DFT results

When (diethylamino)trimethylsilane adsorbed on methyl-terminated amorphous SiO₂ with residual OH (2.8 Si-CH₃ and 1.4 OH per nm²), a model of SiOCH (at a gas pressure of 10 Pa, in a 1.45 nm² simulation cell) is calculated with transition-state theory on HSE06-D3(BJ)//r2SCAN+rVV10 (remark: not checked against measurements; one patch of a glass that a learned potential made; the slab may have a lower form), the log10 θeq of the intact molecule at 250 °C, neglecting reactions is -6.6.
We ran transition-state theory on r2SCAN+rVV10 on bis(ethylcyclopentadienyl)ruthenium adsorbed on a full inhibitor layer of butylphosphonic acid (bound by BuPO3H2 → PC4H10O3* + ½ H2; 5.9 per nm²) on bare Mo(110) (1.54 nm² cell, gas at 10 Pa) (remark: not checked against measurements; with estimated vibrations) and found that its log10 θeq of the intact molecule at 250 °C, neglecting reactions is -9.9.
We ran transition-state theory on rev-vdW-DF2//r2SCAN+rVV10 on HfCl4 adsorbed on a full inhibitor layer of hexafluoroacetylacetone (enol) (bound by Hhfac → C5HO2F6* + ½ H2; 2.7 per nm²), less one molecule per cell, on bare Cu(111) (1.48 nm² cell, gas at 10 Pa) (remark: not checked against measurements; with estimated vibrations) and found that its log10 θeq of the intact molecule at 250 °C, neglecting reactions is -7.0.
When Mo(CO)6 adsorbed on a full inhibitor layer of butylphosphonic acid (bound by BuPO3H2 → PC4H10O3* + ½ H2; 5.4 per nm²) on pristine W(110) (at a gas pressure of 10 Pa, in a 1.48 nm² simulation cell) is calculated with transition-state theory on rev-vdW-DF2//r2SCAN+rVV10 (remark: not checked against measurements; with estimated vibrations), the log10 θeq of the intact molecule at 250 °C, neglecting reactions is -9.2.
We ran transition-state theory on optB88-vdW//r2SCAN+rVV10 on dicarbonyl(cyclopentadienyl)(ethyl)ruthenium adsorbed on a full inhibitor layer of (dimethylamino)trimethylsilane (bound by SiMe3(NMe2) → SiC5H14N* + ½ H2; 1.9 per nm²) on bare Ru(0001) (1.57 nm² cell, gas at 10 Pa) (remark: not checked against measurements; with estimated vibrations) and found that its log10 θeq of the intact molecule at 250 °C, neglecting reactions is -8.5.
When bis(ethylcyclopentadienyl)ruthenium adsorbed on a full inhibitor layer of acetylacetone (enol) (bound by Hacac + NH2* → C5H7O2* + NH3; 3.4 per nm²), less one molecule per cell, on amorphous Si₃N₄ surface with 4.3 NH₂ nm⁻² and 4.3 NH nm⁻² (at a gas pressure of 10 Pa, in a 1.16 nm² simulation cell) is calculated with transition-state theory on r2SCAN+rVV10 (remark: not checked against measurements; one patch of a glass that a learned potential made; the slab has a lower form; with estimated vibrations), the log10 θeq of the intact molecule at 250 °C, neglecting reactions is -7.1.
When tricarbonyl(trimethylenemethane)ruthenium adsorbed on a full inhibitor layer of butanethiol (bound by BuSH + OH* → C4H9S* + H2O; 3.0 per nm²), less one molecule per cell, on monoclinic ZrO₂(1̄11), hydroxylated (4.5 bridging OH per nm²) (at a gas pressure of 10 Pa, in a 1.33 nm² simulation cell) is calculated with transition-state theory on HSE06-D3(BJ)//r2SCAN+rVV10 (remark: not checked against measurements; with estimated vibrations), the log10 θeq of the intact molecule at 250 °C, neglecting reactions is -4.2.
We ran transition-state theory on optB88-vdW//r2SCAN+rVV10 on tetrakis(dimethylamido)titanium adsorbed on Cu₂O(100) with 5.6×10¹⁴ cm⁻² bridging OH (copper native oxide model) (at a gas pressure of 10 Pa, in a 1.43 nm² simulation cell) (remark: not checked against measurements) and found that its log10 θeq of the intact molecule at 250 °C, neglecting reactions is -4.0.